Simulation summary

Formula  Space group  System  Theory  Remark  Result
β-Si₃N₄(0001) with 6.0 NH₂/nm² and 6.0 NH/nm²  -  band of the antisymmetric N-H stretch of NH2 bonded to Si (2 modes per cell) at the reacting site after the step N-MoF5* + NH3 → N-MoF4(NH2)* + HF (earlier: MoF6 binds at N-H and loses F as HF; one surface proton had also moved), lateral cell size 1.5 nm²  rev-vdW-DF2  such values missed their lab check in r2SCAN+rVV10; the product may have lower forms  intensity-weighted mean harmonic frequency 3498 cm⁻¹
gaseous Ga(NCO)⁺  -  doublet, cation of: (isocyanato)gallium  ωB97X-D3(BJ)  -  harmonic frequency ω_1 (of 6 modes, lowest first) 135 cm⁻¹; harmonic frequency ω_2 (of 6 modes, lowest first) 482 cm⁻¹; harmonic frequency ω_3 (of 6 modes, lowest first) 616 cm⁻¹; harmonic frequency ω_4 (of 6 modes, lowest first) 653 cm⁻¹; harmonic frequency ω_5 (of 6 modes, lowest first) 1385 cm⁻¹; harmonic frequency ω_6 (of 6 modes, lowest first) 2320 cm⁻¹
cubic indium oxide  -  interstitial oxygen, charge +2, C1 symmetry, local vibrational mode: the 2nd highest of 2, an asymmetric O-O-O stretch  DFT-r2SCAN  its lab check passed, but had no case like this  harmonic vibrational frequency 773 cm⁻¹; harmonic wavenumber after ¹⁶O → ¹⁸O isotopic substitution of the defect's oxygen 749 cm⁻¹
clean Si(111)-2×2 with adatoms  -  band of the umbrella of SiH3 bonded to Si (one mode per cell) at the reacting site after the step SiH4(g) → SiH3* + H* (at an adatom and the nearest rest atom (bare Si and bare Si)), 1.5 nm² cell  DFT-PBEsol  the product may have lower forms  harmonic frequency 799 cm⁻¹
hydroxylated (0001) surface of α-Al₂O₃ at a bridging OH coverage of 15.3 nm⁻²  -  band of the bend of OH bonded to two Al (the 3rd highest in wavenumber of 3 such; one mode per cell) at the reacting site before the step O-H* + HfI4 → O-HfI3* + HI, lateral cell size 1.4 nm²  r²SCAN+rVV10  such values missed their lab check in r2SCAN+rVV10; less sure, as it couples to atoms that were held  harmonic frequency 755 cm⁻¹; harmonic freq. (deuterated, H → D) 604 cm⁻¹
4H-silicon carbide  -  interstitial carbon, 4H polytype, charge 0, Cs symmetry, local vibrational mode: the highest of 4, mainly a stretch of C-C  RPBE at r²SCAN's lattice  the ground state's spin is unsure  harmonic vibrational frequency 1456 cm⁻¹
gaseous SbO2  -  name: antimony dioxide  ωB97X-D3(BJ)  -  harmonic frequency ω_1 (of 3 modes, lowest first) 176 cm⁻¹; harmonic frequency ω_2 (of 3 modes, lowest first) 572 cm⁻¹; harmonic frequency ω_3 (of 3 modes, lowest first) 919 cm⁻¹
HfO₂(-111) (monoclinic, hydroxylated, terminal OH 2.3/nm², bridging OH 2.3/nm²)  -  band of the antisymmetric Hf-O stretch of O bonded to C and two Hf (mixed with the skeletal bend at Hf bonded to seven O; one mode per cell) at the reacting site after the step O-H* + Hf(OMe)4 → O-Hf(OMe)3* + MeOH, lateral cell size 1.3 nm²  r²SCAN+rVV10  such values missed their lab check in r2SCAN+rVV10; the product may have lower forms; less sure, as it couples to atoms that were held  harmonic frequency 483 cm⁻¹; harmonic freq. (deuterated, H → D) 467 cm⁻¹
cubic yttrium oxide  -  complex of a silicon substitutional on yttrium and a vacant yttrium site, charge -2, C1 symmetry, local vibrational mode: the 2nd highest of 4, mainly a stretch of O-Si  DFT-r2SCAN  its lab check passed, but had no case like this  harmonic vibrational frequency 775 cm⁻¹; harmonic vibrational frequency with silicon-30 substituted for the defect's silicon-28 atom 767 cm⁻¹; harmonic frequency ω with an O atom 1.69 Å away from the defect's Si labeled as ¹⁸O instead of ¹⁶O 758 cm⁻¹
2H-MoS2  P63/mmc  N on S's site next to Ta on Mo's site, 2H polytype, at the measured lattice, charge 0, Cs symmetry, local vibrational mode: the 3rd highest of 4  DFT-HSE06  -  harmonic vibrational frequency 534 cm⁻¹
gaseous HfOI⁺  -  singlet, cation of: iodooxohafnium  ωB97X-D3(BJ)  -  harmonic frequency ω_1 (of 3 modes, lowest first) 163 cm⁻¹; harmonic frequency ω_2 (of 3 modes, lowest first) 255 cm⁻¹; harmonic frequency ω_3 (of 3 modes, lowest first) 1034 cm⁻¹
clean GaN(10-10)  -  band of the bend of NH bonded to three Ga (2 modes per cell) at the reacting site after the step H2O(g) → OH* + H* (at two bonded surface atoms (bare Ga and bare N)), 1.3 nm² cell  rev-vdW-DF2  the product may have lower forms  intensity-weighted mean harmonic frequency 926 cm⁻¹
clean Si0.5Ge0.5(001)-2×1  -  band of the Si-H stretch of SiH bonded to two Ge and Si (one mode per cell) at the reacting site after the step GeH4(g) → GeH3* + H* (at the two atoms of one dimer (bare Si and bare Si)), lateral cell size 2.5 nm²  r²SCAN+rVV10  the product may have lower forms  harmonic frequency 2156 cm⁻¹; fundamental frequency in the Morse oscillator model 2075 cm⁻¹; harmonic freq. (deuterated, H → D) 1551 cm⁻¹
B4 zinc oxide  -  complex of a lithium substitutional on zinc and a nitrogen substitutional on oxygen, charge -1, C3v symmetry, local vibrational mode: the 2nd highest of 4, 2-fold degenerate, in a phonon gap  HSE06 at r²SCAN's lattice  its lab check passed, but had no case like this  harmonic vibrational frequency 347 cm⁻¹
amorphous SiO₂ with 4.1 OH/nm²  -  band of the bend of OH bonded to Si (mixed with the Si-O stretch of OH bonded to Si; one mode per cell) at the reacting site after the step O-H* + SiHCl3 → O-SiHCl2* + HCl, lateral cell size 1.5 nm²  r²SCAN+rVV10  such values missed their lab check in r2SCAN+rVV10; one small patch, and a learned potential made the glass; the product may have lower forms  harmonic frequency 899 cm⁻¹
gaseous SiF2Br⁺  -  singlet, cation of: bromodifluorosilyl radical  ωB97X-D3(BJ)  -  harmonic frequency ω_1 (of 6 modes, lowest first) 205 cm⁻¹; harmonic frequency ω_2 (of 6 modes, lowest first) 274 cm⁻¹; harmonic frequency ω_3 (of 6 modes, lowest first) 298 cm⁻¹; harmonic frequency ω_4 (of 6 modes, lowest first) 513 cm⁻¹; harmonic frequency ω_5 (of 6 modes, lowest first) 1015 cm⁻¹; harmonic frequency ω_6 (of 6 modes, lowest first) 1140 cm⁻¹
hydroxylated monoclinic ZrO2(-111), with 4.5 bridging OH per nm²  -  band of the symmetric Si-C stretch of CH3 bonded to Si (one mode per cell) at the reacting site after the step O-H* + SiMe3(NMe2) → O-SiMe3* + HNMe2, 1.3 nm² cell  r²SCAN+rVV10  such values missed their lab check in r2SCAN+rVV10; the product may have lower forms  harmonic frequency 620 cm⁻¹; harmonic freq. (deuterated, H → D) 550 cm⁻¹
bare (0001)-oriented Ru  -  band of the C-H stretch of CH3 bonded to N (the 4th highest in wavenumber of 5 such; 2 modes per cell) at the reacting site after the step Hf(NMe2)4 → Hf(NMe2)3* + NMe2*, lateral cell size 1.0 nm²  rev-vdW-DF2  such values missed their lab check in r2SCAN+rVV10; the product may have lower forms  intensity-weighted mean harmonic frequency 2756 cm⁻¹
Ge(100)-(2×1), with one OH and one H on each dimer, and every OH on the same side of the row  -  gain peak (mostly the antisymmetric deformation of CH3 bonded to N) in the infrared difference spectrum (after less before, reacting groups only, field normal to the surface, 20 cm-1 line width) of the step O-H* + Hf(NMe2)4 → O-Hf(NMe2)3* + HNMe2, 1.3 nm² cell  r²SCAN+rVV10  the product may have lower forms  harmonic frequency 1486 cm⁻¹
gaseous PFCl2⁺  -  doublet, cation of: dichlorofluorophosphine  ωB97X-D3(BJ)  -  harmonic frequency ω_1 (of 6 modes, lowest first) 203 cm⁻¹; harmonic frequency ω_2 (of 6 modes, lowest first) 284 cm⁻¹; harmonic frequency ω_3 (of 6 modes, lowest first) 334 cm⁻¹; harmonic frequency ω_4 (of 6 modes, lowest first) 574 cm⁻¹; harmonic frequency ω_5 (of 6 modes, lowest first) 703 cm⁻¹; harmonic frequency ω_6 (of 6 modes, lowest first) 1003 cm⁻¹
rock-salt magnesium oxide  -  hydrogen in an interstitial position, charge -1, Td symmetry, local vibrational mode: the only one, 3-fold degenerate  DFT-r2SCAN  -  harmonic vibrational frequency 1737 cm⁻¹; harmonic vibrational frequency of the deuterated defect (H → D) 1249 cm⁻¹
2H-tungsten diselenide  -  complex of a nitrogen substitutional on selenium and hydrogen in an interstitial position, 2H polytype, at the measured lattice, charge 0, C3v symmetry, local vibrational mode: the 5th highest of 5, mostly of atoms other than the defect's H and N, in a phonon gap  DFT-r2SCAN  its lab check passed, but had no case like this  harmonic vibrational frequency 153 cm⁻¹
gaseous GaClI⁻  -  singlet, anion of: chloroiodogallium  ωB97X-D3(BJ)  -  harmonic frequency ω_1 (of 3 modes, lowest first) 83 cm⁻¹; harmonic frequency ω_2 (of 3 modes, lowest first) 166 cm⁻¹; harmonic frequency ω_3 (of 3 modes, lowest first) 276 cm⁻¹
gaseous Sb(OH)⁻  -  doublet, anion of: hydroxoantimony  ωB97X-D3(BJ)  -  harmonic frequency ω_1 (of 3 modes, lowest first) 516 cm⁻¹; harmonic frequency ω_2 (of 3 modes, lowest first) 863 cm⁻¹; harmonic frequency ω_3 (of 3 modes, lowest first) 3908 cm⁻¹
IGZO  P2/m  complex of fluorine in an interstitial position and hydrogen in an interstitial position, Ga and Zn ordered in rows, charge 0, C1 symmetry, local vibrational mode: the 2nd highest of 6, a bend or wag of H across its bond to O  HSE06 at r²SCAN's lattice  -  ω_harm (84-site cell, 1 k-point) 1073 cm⁻¹
gaseous W(O)H2  -  name: dihydridooxotungsten  ωB97X-D3(BJ)  -  harmonic frequency ω_1 (of 6 modes, lowest first) 302 cm⁻¹; harmonic frequency ω_2 (of 6 modes, lowest first) 525 cm⁻¹; harmonic frequency ω_3 (of 6 modes, lowest first) 774 cm⁻¹; harmonic frequency ω_4 (of 6 modes, lowest first) 1094 cm⁻¹; harmonic frequency ω_5 (of 6 modes, lowest first) 1891 cm⁻¹; harmonic frequency ω_6 (of 6 modes, lowest first) 1926 cm⁻¹
wurtzite AlN  P63mc  interstitial C, charge +4, C3v symmetry, local vibrational mode: the highest of 2, 2-fold degenerate  PBEsol at r²SCAN's lattice  -  harmonic vibrational frequency 1236 cm⁻¹
clean Si0.75Ge0.25(001)-2×1  -  band of the antisymmetric Ge-H stretch of GeH3 bonded to Si (one mode per cell) at the reacting site after the step GeH4(g) → GeH3* + H* (at the two atoms of one dimer (bare Si and bare Si)), lateral cell size 2.4 nm²  rev-vdW-DF2  the product may have lower forms  harmonic frequency 2067 cm⁻¹